Ga2Zr3 (P4/mbm), (100) face, terminated by Zr over Ga by DFT (r2SCAN) => vacuum work function 3.35 eV